Formula & Functional & ΔE (vs. I-43d phase) [meV per atom] \\
\hline
spinel silicon nitride & DFT-PBEsol & -5.77 \\